excess Sn atom in non-crystalline ZrO₂, charge state +2, EF at midgap, averaged over the lowest-energy site of each cell by PBEsol on r2SCAN geometries (remark: not checked against measurements; a learned potential made the glass) => solution energy (against bulk Sn) -0.11 eV, solution energy (against a free Sn atom) -3.68 eV
cubic HfN [Fm-3m], substitutional palladium on the nitrogen site (PdN) by RPBE on r2SCAN geometries (remark: not checked against measurements) => solution energy (against bulk Pd and N2) 5.62 eV
TaN [P-6m2], I trapped at a vacancy of Ta, I next to 6 N and 8 Ta, including the vacancy's formation, I taken from I2 gas, removed Ta referred to the pure element by PBEsol on rescaled r2SCAN geometries (remark: not checked against measurements) => solution energy (without zero-point energy) 8.15 eV, solution energy (with zero-point energy from r2SCAN) 8.18 eV
extra manganese atom in organosilicate glass (SiCOH) in which every Si bears one methyl group, total cell charge 0, mean over cells of the lowest-energy site by r2SCAN+rVV10 on r2SCAN geometries (remark: not checked against measurements; the glass is a bond-switching model) => solution energy (against bulk Mn) 2.17 eV, solution energy (against a free Mn atom) -1.28 eV
La₂O₃ (amorphous), one He atom, at the minimum-energy site of one simulation cell, centre 2.63 Å from the closest atom of the guest-free glass, closest contact He···O = 2.67 Å by PBE0-D3(BJ) on r2SCAN+rVV10 geometries (remark: not checked against measurements; a learned potential made the glass; a structure isn't fully relaxed) => solution energy (from the free gas, negative if bound) 0.07 eV
excess Fe atom in non-crystalline InGaZnO₄, charge state +3, EF at midgap, averaged over the lowest-energy site of each cell by r2SCAN (remark: not checked against measurements; a learned potential made the glass) => solution energy (against bulk Fe) -2.58 eV, solution energy (against a free Fe atom) -7.21 eV
Mo3Al [Pm-3n], Co on Al's site, rich limits set by the pure elements or spontaneous vacancies, ignoring other compounds by r2SCAN (remark: not checked against measurements) => solution energy (Mo-rich, Co from bulk Co) 0.59 eV, solution energy (Al-rich, Co from bulk Co) 1.62 eV
tetragonal Al₃Ru₂ [I4/mmm], substitutional palladium on the ruthenium site (PdRu), chemical potentials bounded by the elemental phases or spontaneous vacancy formation, competing compounds not considered by RPBE on r2SCAN geometries (remark: not checked against measurements) => solution energy (Ru-rich, Pd from bulk Pd) -0.34 eV, solution energy (Al-rich, Pd from bulk Pd) -2.02 eV
extra cobalt atom in CH₂-bridged organosilicate glass (SiCOH) with a CH₂ bridge fraction of 0.25, charge state -1, EF at midgap, averaged over the lowest-energy site of each cell by DD-PBE0 on r2SCAN geometries (remark: not checked against measurements; the glass is a bond-switching model) => solution energy (against a free Co atom) 1.32 eV
HfAl₂O₅ (amorphous), one Ne atom, at the minimum-energy site of one simulation cell, centre 2.3 Å from the closest atom of the guest-free glass, closest contact Ne···O = 2.46 Å by r2SCAN+rVV10 (remark: not checked against measurements; a learned potential made the glass) => solution energy (from the free gas, negative if bound) 0.45 eV, zero-point correction to the solution energy 0.04 eV
cubic AlSc [Pm-3m], substitutional rhenium on the aluminum site (ReAl), chemical potentials bounded by the elemental phases or spontaneous vacancy formation, competing compounds not considered by r2SCAN (remark: not checked against measurements) => solution energy (Sc-rich, Re from bulk Re) -1.23 eV, solution energy (Al-rich, Re from bulk Re) -0.25 eV
cubic Mo₃Si [Pm-3n], substitutional zinc on the molybdenum site (ZnMo), chemical potentials bounded by the elemental phases or spontaneous vacancy formation, competing compounds not considered by optB86b-vdW on r2SCAN geometries (remark: not checked against measurements) => solution energy (Mo-rich, Zn from bulk Zn) 1.89 eV, solution energy (Si-rich, Zn from bulk Zn) 1.48 eV
tetragonal AlTi [P4/mmm], helium interstitial (Heᵢ), lowest-energy site, relative to He gas by RPBE on rescaled r2SCAN geometries (remark: not checked against measurements; run without spin, though r2SCAN would give the crystal moments) => solution energy (without zero-point energy) 3.54 eV, solution energy (with zero-point energy from r2SCAN) 3.66 eV
extra tungsten atom in organosilicate glass (SiCOH) in which every Si bears one methyl group, charge state +2, EF at midgap, averaged over the lowest-energy site of each cell by HSE06 on r2SCAN geometries (remark: not checked against measurements; the glass is a bond-switching model) => solution energy (against a free W atom) -0.27 eV
cubic WN [Pm-3m], substitutional sodium on the tungsten site (NaW), chemical potentials bounded by the elemental phases or spontaneous vacancy formation, competing compounds not considered by r2SCAN (remark: not checked against measurements) => solution energy (W-rich, Na from bulk Na) 3.48 eV, solution energy (N-rich, Na from bulk Na) 2.52 eV
an extra Be atom in amorphous Ta50C25N25, relaxed from the largest voids, mean over sites by r2SCAN (remark: not checked against measurements; a learned potential made the glass; the glass settled further at some sites; an estimate, as the glass settled further at some sites) => solution energy (against bulk Be) -0.21 eV